Calculated properties

Formula; Space group; Functional; Result
Al2 Mn1 Si1; P42/mnm, no. 136; r2SCAN; "density 3.76 g/cm³; energy above competing phases 86 meV/atom; cohesive energy 3.93 eV/atom"
N4 W1 Zn3; Pmn21, no. 31; r2SCAN+D4; magnetic moment 0.0 μB/atom